DFT results

## amorphous Al68Mg22Si10 oxide
r²SCAN+rVV10 results
remark: a learned potential made the glass
average BEC of Al: 2.71 e
average BEC of Mg: 2.03 e
average BEC of O: -1.81 e
average BEC of Si: 3.10 e

## amorphous SnMgGaOx (Sn:Mg:Ga = 76:18:6)
r²SCAN+rVV10 results
remark: a learned potential made the glass
average BEC of Ga: 3.02 e
average BEC of Mg: 2.17 e
average BEC of O: -2.04 e
average BEC of Sn: 4.05 e

## amorphous Sn–Sb–Se (9 at.% Sn, 16 at.% Sb and 75 at.% Se)
r²SCAN+rVV10 results
remark: a learned potential made the glass
average BEC of Sb: 3.01 e
average BEC of Se: -1.02 e
average BEC of Sn: 3.15 e

## amorphous Ge–Te–S (47 at.% Ge, 23 at.% Te and 30 at.% S)
r²SCAN+rVV10 results
remark: a learned potential made the glass
average BEC of Ge: 2.18 e
average BEC of S: -2.22 e
average BEC of Te: -1.56 e

## amorphous Si0.66B0.25Li0.09Ox
r²SCAN+rVV10 results
remark: a learned potential made the glass; the cells have voids
average BEC of B: 2.20 e
average BEC of Li: 1.07 e
average BEC of O: -1.60 e
average BEC of Si: 3.23 e

## amorphous Ta0.52Bi0.35Ge0.13Ox
r²SCAN+rVV10 results
remark: a learned potential made the glass
average BEC of Bi: 4.37 e
average BEC of Ge: 3.90 e
average BEC of O: -2.48 e
average BEC of Ta: 6.05 e

## amorphous Ge–Te–Se–S (44 at.% Ge, 22 at.% Te, 11 at.% Se and 23 at.% S)
r²SCAN+rVV10 results
remark: a learned potential made the glass
average BEC of Ge: 2.25 e
average BEC of S: -2.01 e
average BEC of Se: -1.87 e
average BEC of Te: -1.54 e

## amorphous Si-Al-O-N (cation ratio Si:Al = 79:21, N/(N+O) = 0.51)
r²SCAN+rVV10 results
remark: a learned potential made the glass
average BEC of Al: 2.74 e
average BEC of N: -2.24 e
average BEC of O: -1.90 e
average BEC of Si: 3.21 e

## amorphous InGeOx (In:Ge = 87:13)
r²SCAN+rVV10 results
remark: a learned potential made the glass
average BEC of Ge: 3.44 e
average BEC of In: 3.26 e
average BEC of O: -2.10 e

## amorphous Ge–As–Se–S (24 at.% Ge, 30 at.% As, 20 at.% Se and 26 at.% S)
r²SCAN+rVV10 results
remark: a learned potential made the glass
average BEC of As: 0.43 e
average BEC of Ge: 2.32 e
average BEC of S: -1.60 e
average BEC of Se: -1.28 e

## amorphous Zn0.69Hf0.26Si0.05Ox
r²SCAN+rVV10 results
remark: a learned potential made the glass
average BEC of Hf: 4.80 e
average BEC of O: -2.19 e
average BEC of Si: 3.33 e
average BEC of Zn: 2.12 e

## amorphous Ge–Te–Se (40 at.% Ge, 36 at.% Te and 24 at.% Se)
r²SCAN+rVV10 results
remark: a learned potential made the glass
average BEC of Ge: 2.32 e
average BEC of Se: -2.02 e
average BEC of Te: -1.21 e